## amorphous SiO$_{2}$ with 4.1 OH/nm², reaction O-H* + HfCl4 → O-HfCl3* + HCl at a full inhibitor layer of tris(dimethylamino)(methyl)silane (bound by SiMe(NMe2)3 + H* → SiC5H15N2* + C2H7N; 1.4 per nm²), less one molecule per cell,, 10 Pa gas pressure, 1.45 nm² cell
transition-state theory on optB88-vdW//r2SCAN+rVV10 results
remark: not checked against measurements; one patch of a glass that a learned potential made; the slab has a lower form; with estimated vibrations
log10 of the net rate per site in s⁻¹ at 150 °C, ignoring competing reactions: 4.1
log10 of the net rate per site in s⁻¹ at 250 °C, ignoring competing reactions: 4.1
log10 of the net rate per site in s⁻¹ at 350 °C, ignoring competing reactions: 4.1